Computed values

(-111)-oriented monoclinic ZrO2 after surface hydroxylation (4.5 × 10¹⁴ OH/cm² in bridging sites), O atom (bonded to C, and to Zr of the surface) of intact adsorbed Mo(CO)6, adsorption density 0.75 nm⁻² | r2SCAN+rVV10 | bond length O-C: 1.15 Å | bond length O-Zr (to the surface): 2.61 Å | height above the adsorbate-free surface's top heavy atom: 0.9 Å
4H-SiC [P63mc], Ga on Si's site next to interstitial O, 4H polytype, charge +1, Cs symmetry | HSE06 at r2SCAN's lattice | bond length O-C (at the defect): 1.289 Å
α-cristobalite SiO2(101) slab with single (Q3) silanols at a coverage of 4.9 nm⁻², O atom (in C4H10AlO4; bonded to C and O; accepting an H bond from O) of the adsorbed product of the step O-AlMe(OiPr)* + O3 → O-Al(OiPr)(OOOMe)* (earlier: AlMe2(OiPr) monomer binds at O-H and loses Me as CH4), adsorption density 0.61 nm⁻² | r2SCAN+rVV10 (remark: the product may have lower forms) | bond length O-C: 1.42 Å | bond length O-O: 1.50 Å | hydrogen-bond length from H to its acceptor (accepted from O): 1.56 Å | height above the adsorbate-free surface's top heavy atom: 1.6 Å
clean (10-10) surface of GaN, O atom (in C2H3O2; bonded to C, and to Ga of the surface; one of 2 alike) of reacted acetic acid (split into C2H3O2 (on Ga) and H (on N)), adsorption density 1.01 nm⁻² | r2SCAN+rVV10 (remark: other products may be lower) | bond length O-C: 1.26 Å | bond length O-Ga (to the surface): 1.96 Å | height above the adsorbate-free surface's top heavy atom: 1.7 Å
bare Ru(0001) slab, O atom (in CO; bonded to C; one of 2 alike) of the adsorbed product of the step W(CO)5* → W(CO)4* + CO* (earlier: W(CO)6 dissociates at its bond to CO), adsorption density 0.99 nm⁻² | r2SCAN+rVV10 (remark: the product may have lower forms) | bond length O-C: 1.15 Å | height above the adsorbate-free surface's top heavy atom: 3.1 Å
amorphous InGaZnO4 with 6.9 OH per nm², O atom (bonded to C, and to Ga of the surface) of intact adsorbed HCOOH, coverage 0.86 per nm² | r2SCAN+rVV10 (remark: one small patch, and a learned potential made the glass; the surface is metastable, as it has a lower form) | bond length O-C: 1.24 Å | bond length O-Ga (to the surface): 2.19 Å | height above the adsorbate-free surface's top heavy atom: -0.2 Å
Ir(111) with a quarter monolayer of O adsorbed at fcc hollows in a (2×2) pattern, O atom (in C2F3O2; bonded to C, and to Ir of the surface; one of 2 alike) of reacted CF3COOH (split into C2F3O2 (on Ir) and H (on O)), adsorption density 0.98 nm⁻² | r2SCAN+rVV10 (remark: other products may be lower) | bond length O-C: 1.25 Å | bond length O-Ir (to the surface): 2.11 Å | height above the adsorbate-free surface's top heavy atom: 0.9 Å
bare CoSi2(111), ending in a Si-Co-Si trilayer, O atom (in C2F3O; bonded to C, and to Si of the surface) of reacted CF3COOH (split into OH (on Co and Si) and C2F3O (on Co and Si)), coverage 0.91 per nm² | r2SCAN+rVV10 (remark: other products may be lower) | bond length O-C: 1.31 Å | bond length O-Si (to the surface): 1.77 Å | height above the adsorbate-free surface's top heavy atom: 1.6 Å
Si0.5Ge0.5(100)-(2×1) with the dangling bond of every dimer atom saturated by one H, O atom (in C5H9O2; bonded to C, and to Si of the surface; accepting an H bond from O) of reacted acetylacetone (enol) (turned into C5H9O2 (with H from the slab, on Si)), adsorption density 0.82 nm⁻² | r2SCAN+rVV10 (remark: one random arrangement of the alloy; other products may be lower) | bond length O-C: 1.46 Å | bond length O-Si (to the surface): 1.66 Å | hydrogen-bond length from H to its acceptor (accepted from O): 1.83 Å | height above the adsorbate-free surface's top heavy atom: 1.5 Å
(-111) face of monoclinic-phase HfO2 hydroxylated to 2.3 terminal and 2.3 bridging OH nm⁻² with 2.3 coadsorbed H2O nm⁻², O atom (in C2H3O2; bonded to C, and to Hf of the surface) of reacted acetic acid (split into C2H3O2 (on Hf) and H (on O)), adsorption density 0.76 nm⁻² | r2SCAN+rVV10 (remark: other products may be lower) | bond length O-C: 1.27 Å | bond length O-Hf (to the surface): 2.14 Å | height above the adsorbate-free surface's top heavy atom: 0.2 Å
bare Mo(110) slab, O atom (bonded to C and Hf, and to Mo of the surface; one of 3 alike) of intact adsorbed Hf(OMe)4, adsorption density 0.89 nm⁻² | r2SCAN+rVV10 | bond length O-C: 1.42 Å | bond length O-Hf: 2.12 Å | bond length O-Mo (to the surface): 2.11 Å | height above the adsorbate-free surface's top heavy atom: 2.3 Å
gaseous trimethoxoaluminium (Al(OMe)3), O atom (bonded to C and Al; one of 3 alike), isolated-molecule calculation | r2SCAN+rVV10 | bond length O-C: 1.41 Å | bond length O-Al: 1.68 Å
amorphous Al2O3 surface at a coverage of 7.2 OH per nm², O atom (in a molecule with no bond to the surface; bonded to C; accepting an H bond from O) of intact adsorbed CF3COOH, adsorption density 0.90 nm⁻² | r2SCAN+rVV10 (remark: one small patch, and a learned potential made the glass; the surface is metastable, as it has a lower form; at best metastable, as a reacted form is lower) | bond length O-C: 1.22 Å | hydrogen-bond length from H to its acceptor (accepted from O): 1.71 Å | height above the adsorbate-free surface's top heavy atom: -1.0 Å
AlN(0001) with 75% NH2 and 25% NH3 on the top-layer Al sites, O atom (in C5HF6O2, which has no bond to the surface; bonded to C; accepting an H bond from N; one of 2 alike) of reacted hexafluoroacetylacetone (enol) (split into C5HF6O2 (with no bond to the surface) and H (on N)), adsorption density 1.00 nm⁻² | r2SCAN+rVV10 (remark: the slab has an unscreened polarization field; other products may be lower) | bond length O-C: 1.23 Å | hydrogen-bond length from H to its acceptor (accepted from N): 2.12 Å | height above the adsorbate-free surface's top heavy atom: 2.4 Å
clean (100) surface of TiN, O atom (bonded to C; one of 2 alike) of intact adsorbed CoCp(CO)2, adsorption density 0.86 nm⁻² | r2SCAN+rVV10 (remark: partly dissociated, with a bond stretched by over 18%) | bond length O-C: 1.17 Å | height above the adsorbate-free surface's top heavy atom: 2.9 Å
gaseous tetramethoxozirconium (Zr(OMe)4), O atom (bonded to C and Zr; one of 4 alike), isolated-molecule calculation | r2SCAN+rVV10 | bond length O-C: 1.39 Å | bond length O-Zr: 1.93 Å
a-Si3N4 with 4.3 NH2/nm² and 4.3 NH/nm², O atom (in C6MoO6; bonded to C, and to Si of the surface) of reacted Mo(CO)6 (turned into C6H2MoNO6 (with NH2 from the slab, on Si)), adsorption density 0.86 nm⁻² | r2SCAN+rVV10 (remark: one small patch, and a learned potential made the glass; the surface is metastable, as it has a lower form; other products may be lower) | bond length O-C: 1.34 Å | bond length O-Si (to the surface): 1.67 Å | height above the adsorbate-free surface's top heavy atom: -0.9 Å
(2×1)-reconstructed Si(100) surface with each dimer atom capped by one Cl, O atom (in C3H6O2; bonded to C, and to Si of the surface) of reacted EtCOOH (inserted into a surface Si-Si bond), adsorption density 0.85 nm⁻² | r2SCAN+rVV10 (remark: other products may be lower) | bond length O-C: 1.43 Å | bond length O-Si (to the surface): 1.65 Å | height above the adsorbate-free surface's top heavy atom: -1.1 Å
bare Cu(111), O atom (in CO; bonded to C) of reacted tricarbonyl(1,3-cyclohexadiene)ruthenium (split into C8H8O2Ru (on Cu) and CO (on Cu)), coverage 1.14 per nm² | r2SCAN+rVV10 (remark: other products may be lower) | bond length O-C: 1.17 Å | height above the adsorbate-free surface's top heavy atom: 2.6 Å
bare (010) surface of NiSi (space group Pnma, b < a and b < c), O atom (in C3NiO3; bonded to C; one of 3 alike) of reacted Ni(CO)4 (split into C3NiO3 (on Ni and Si) and CO (on Ni)), adsorption density 0.89 nm⁻² | r2SCAN+rVV10 (remark: the thin slab distorts; the surface is metastable, as it has a lower form; other products may be lower) | bond length O-C: 1.14 Å | height above the adsorbate-free surface's top heavy atom: 3.3 Å
gaseous triethoxoantimony (Sb(OEt)3), O atom (bonded to C and Sb; one of 3 alike), isolated-molecule calculation | r2SCAN+rVV10 | bond length O-C: 1.43 Å | bond length O-Sb: 1.94 Å
bare Rh(111) slab, O atom (bonded to C) of intact adsorbed COS, adsorption density 1.01 nm⁻² | r2SCAN+rVV10 (remark: at best metastable, as a reacted form is lower) | bond length O-C: 1.15 Å | height above the adsorbate-free surface's top heavy atom: 3.4 Å
clean (110) surface of RuAl, O atom (bonded to C, and to Ru of the surface; one of 4 alike) of intact adsorbed Cr(CO)6, adsorption density 1.00 nm⁻² | r2SCAN+rVV10 (remark: at best metastable, as a reacted form is lower) | bond length O-C: 1.23 Å | bond length O-Ru (to the surface): 2.18 Å | height above the adsorbate-free surface's top heavy atom: 2.2 Å
gaseous tetraisopropoxozirconium (Zr(OiPr)4), O atom (bonded to C and Zr; one of 4 alike), isolated-molecule calculation | r2SCAN+rVV10 | bond length O-C: 1.40 Å | bond length O-Zr: 1.94 Å
OH-terminated anatase TiO2(001) (4.7 terminal OH nm⁻²), O atom (in C2F3O2; bonded to C, and to Ti of the surface) of the adsorbed product of the step OH* + CF3COOH → O2CCF3* + H2O, adsorption density 0.78 nm⁻² | r2SCAN+rVV10 (remark: the real surface's full reconstruction is left out; the product may have lower forms) | bond length O-C: 1.29 Å | bond length O-Ti (to the surface): 1.89 Å | height above the adsorbate-free surface's top heavy atom: 0.2 Å
gaseous 2,2,6,6-tetramethyl-3,5-heptanedione (enol) (Hthd), O atom (bonded to C; accepting an H bond from O), isolated-molecule calculation | r2SCAN+rVV10 | bond length O-C: 1.25 Å | hydrogen-bond length from H to its acceptor (accepted from O): 1.49 Å